{"compound": "P21/c Hf0.5Zr0.5O2 co-doped with 12.5% La and 6.25% Ti on the cation sublattice, charge-compensated by vacancies on 3.12% of O sites", "system": "cell and ions relaxed to zero stress, single Hf13Zr13La4Ti2O62 SQS cell", "method": "r2SCAN+rVV10", "εr^S (static, mean)": 21.8, "smallest principal value of εr^S (static)": 17.7, "intermediate principal component of the static permittivity tensor (clamped)": 23.2, "largest eigenvalue of the static dielectric tensor at fixed strain": 24.3}
{"compound": "the reaction Cu(iPr-amd)* → Cu* + iPr-amd* on Al/Cu-terminated θ-CuAl2(101)", "system": "iPr-amd: N,N'-diisopropylacetamidinate", "method": "harmonic transition-state theory on rev-vdW-DF2", "remark": "this method missed its lab check on barriers; the saddle has no imaginary mode on a rigid slab", "decadic logarithm of the forward rate coefficient in s⁻¹ at 200 °C": 7.9, "decadic logarithm of the forward rate coefficient in s⁻¹ at 300 °C": 8.7, "decadic logarithm of the forward rate coefficient in s⁻¹ at 400 °C": 9.3, "log₁₀(k_−1/s⁻¹), reverse step, per site with θ = 1 for each reacting adsorbate, T = 300 °C": 7.4, "log10 of the fraction of gas-phase collisions with the surface that lead to reaction at 300 °C": 0.0}
{"compound": "the reaction Hf(NH3)I* → HfI* + NH3* on Hf/N-terminated HfN(100)", "method": "r2SCAN+rVV10//rev-vdW-DF2", "remark": "the same calculation in rev-vdW-DF2 missed its lab check; the saddle is mainly another motion than the bond's breaking", "intrinsic activation energy of the surface step, from the adsorbed reactant [eV]": 0.84}
{"compound": "amorphous Ga-Zn oxide (Ga:Zn = 5:1)", "system": "Ga atom (bonded to 4 O at 1.81 to 1.87 Å), defect-free, quenched sample 8", "method": "HSE06 on r2SCAN geometries", "remark": "such values missed their lab check; a learned potential made the glass", "⁷¹Ga quadrupole coupling C_Q (eQV_zz/h) [MHz]": 12.6}
{"compound": "a-InGaZnO (In:Ga:Zn = 10:1:1)", "system": "Zn atom (bonded to 4 O; to 5 O without the defect; 2.93 Å from the defect) at an O vacancy (charge +2; the missing O was bonded to 2 In and 1 Ga; nearest metals Ga at 1.3 Å, In at 2.4 Å, In at 2.5 Å, Zn at 2.9 Å and In at 3.3 Å)", "method": "r2SCAN meta-GGA", "remark": "not checked against measurements; a learned potential made the glass; includes a lasting rearrangement of the glass; without the cell's charged background, about 0.2 eV higher per unit of positive charge; with the core hole its sign may differ", "initial-state contribution to the Zn 1s binding energy shift from the average over Zn atoms in the defect-free film [eV]": -0.43, "ΔEB(Zn 1s, initial state) with respect to the same site in the defect-free cell [eV]": 0.05}
{"compound": "SiMe3Cl adsorbed on a free monolayer of MoSe2", "system": "non-dissociative adsorption, θ = 0.66 nm⁻²", "method": "HSE06-D3//r2SCAN+rVV10", "remark": "not checked against measurements", "adsorption energy, negative when adsorption is favourable [eV]": -0.59}
{"compound": "surface reaction Ru(dmbd)(CO)3* -> Ru(CH3C(CH)C(CH2)CH3)(CO)3* + H* over the (0001) facet of Ru precovered with 7.5 CO per nm²", "system": "1.59 nm² cell, dmbd: 2,3-dimethylbutadiene", "method": "harmonic transition-state theory on r2SCAN+rVV10//rev-vdW-DF2", "remark": "the same calculation in rev-vdW-DF2 missed its lab check on clean surfaces' barriers; the barrier may be too high, as the path starts above the reactants' lowest state; only an estimate, as no saddle converged; may be too fast, as any rise to the separated fragments isn't counted", "decadic logarithm of the forward rate coefficient in s⁻¹ at 200 °C": 4.2, "decadic logarithm of the forward rate coefficient in s⁻¹ at 300 °C": 5.8, "decadic logarithm of the forward rate coefficient in s⁻¹ at 400 °C": 7.0, "log10 of the unblocked reaction probability per gas-surface encounter at 300 °C (no blocking by the layer)": 0.0}
{"compound": "hexagonal AlN", "space_group": "P63mc", "system": "cleavage fracture on a (10-10) plane decorated with Se_N substitutional defects, hexagonal wurtzite, selenium sheet concentration 1.62 atoms per nm² or 1 for every 4 primitive 2D cells, uncharged cell, split between atomic planes spaced 1.79 Å, each surface exposing both Al and N", "method": "r2SCAN meta-GGA", "largest site magnetic moment with the two halves pulled rigidly apart by 0.25 Å [Bohr magnetons]": 0.08, "largest site magnetic moment with the two halves pulled rigidly apart by 0.45 Å [Bohr magnetons]": 0.08, "largest site magnetic moment with the two halves pulled rigidly apart by 0.65 Å [Bohr magnetons]": 0.08, "largest site magnetic moment with the two halves pulled rigidly apart by 0.9 Å [Bohr magnetons]": 0.07, "largest site magnetic moment with the two halves pulled rigidly apart by 1.4 Å [Bohr magnetons]": 0.07, "largest site magnetic moment with the two halves pulled rigidly apart by 2.2 Å [Bohr magnetons]": 0.07}